First-principles data

[r2SCAN+rVV10 on rescaled rev-vdW-DF2 geometries] Ru(0001) with one top-layer Ru atom replaced by Ti (remark: the same calculation in rev-vdW-DF2 missed its lab check on pure metals): substitution energy (Ti taken from solid Ti, Ru returned to solid Ru) = -1.55 eV, segregation energy (from the like site 4.2 Å deep, negative if this site is favored) = -0.51 eV
[r2SCAN+rVV10 on rescaled rev-vdW-DF2 geometries] S substituting for one Nb atom at a depth of 4.1 Å in Si-terminated NbSi₂(101̄2), S moves off-site on relaxation (remark: the same calculation in rev-vdW-DF2 missed its lab check on pure metals): substitution energy (S taken from gaseous H2S minus H2, Nb returned to solid Nb) = 4.37 eV
[BEEF-vdW on rescaled rev-vdW-DF2 geometries] Al/Rh-terminated RhAl(110) with one Al atom 2.2 Å below the surface replaced by Ga (remark: the same calculation in rev-vdW-DF2 missed its lab check on pure metals): substitution energy (Ga taken from gaseous GaH3 minus 3/2 H2, Al returned to solid Al) = -0.53 eV, segregation energy (from the like site 4.3 Å deep, negative if this site is favored) = -0.03 eV
[RPBE on rescaled rev-vdW-DF2 geometries] Ni in place of one Si atom 1.4 Å below the Si-terminated NiSi2(111) surface (remark: the same calculation in rev-vdW-DF2 missed its lab check on pure metals): substitution energy (Ni taken from ferromagnetic solid Ni, Si returned to solid Si) = -0.08 eV, segregation energy (from the like site 4.6 Å deep, negative if this site is favored) = 0.33 eV
[BEEF-vdW on rescaled rev-vdW-DF2 geometries] Al/Ir-terminated IrAl(110) with one Al atom 4.4 Å below the surface replaced by Si (remark: the same calculation in rev-vdW-DF2 missed its lab check on pure metals): substitution energy (Si taken from solid Si, Al returned to solid Al) = 0.99 eV
[RPBE on rescaled rev-vdW-DF2 geometries] Ga substituting for one Ir atom at a depth of 0.8 Å in Si-terminated IrSi(011), shortest axis b, longest axis c, gallium relaxes out of the lattice site (remark: the same calculation in rev-vdW-DF2 missed its lab check on pure metals): substitution energy (Ga taken from gaseous GaH3 minus 3/2 H2, Ir returned to solid Ir) = -0.54 eV
[BEEF-vdW on rescaled rev-vdW-DF2 geometries] Cu(100) with one top-layer Cu atom replaced by Ru (remark: the same calculation in rev-vdW-DF2 missed its lab check on pure metals): substitution energy (Ru taken from solid Ru, Cu returned to solid Cu) = 1.72 eV, segregation energy (from the like site 5.4 Å deep, negative if this site is favored) = 0.81 eV
[r2SCAN] Ir atom occupying an Zr site in amorphous Zr₄₁Si₁₁N₄₈, arithmetic mean over sites (remark: not checked against measurements; a learned potential made the glass): substitution energy (against bulk Ir and bulk Zr) = 4.08 eV